orthorhombic GaTaO₄ (space group Cmmm) was studied in PBEsol, where its electron effective mass equals 0.60 m_e. tetragonal MgNa₂SnTe₄ (space group I4̄) was studied in v2-sregTM, where its electron effective mass equals 0.67 m_e. rhombohedral K₂ScInCl₆ (space group R3̄) was studied in r²SCAN (remark: doubtful), where its electron effective mass equals 1.95 m_e. rhombohedral Sr₄SnS₅ (space group R3̄m) was studied in r²SCAN, where its electron effective mass equals 0.43 m_e. Within r2SCAN+D3(BJ)-ATM+SOC, GaAl4PAs4 (space group Imm2) (remark: doubtful) is found to have an electron effective mass of 0.33 m_e. monoclinic SnPbSi₂O₈ (space group P2/m) was studied in LDA, where its electron effective mass equals 0.24 m_e. Cu2MnZrTe4 (space group Fmm2) was studied in r²SCAN, where its electron effective mass equals 0.49 m_e. trigonal ScCuSSe (space group P3m1) was studied in PBEsol, where its electron effective mass equals 0.80 m_e.